Task: estimate the HSE06-D3(BJ)//r2SCAN+rVV10 with a ωB97M-V cluster correction result for the reaction O-GaMe2* + Me2NNH2 → O-GaMe(NHNMe2)* + CH4 (co-reactant's ligand exchange; following O-H* + GaMe3 → O-GaMe2* + CH4; the grafted Ga is bonded to one O and one OH of the surface) on hydroxylated α-cristobalite SiO2(101) (single silanols, 4.9 OH/nm²) (lateral cell size 1.63 nm²) (remark: not checked against measurements; includes a rearrangement of the surface).
Answer: adsorption energy prior to reaction (negative values indicate binding) -1.27 eV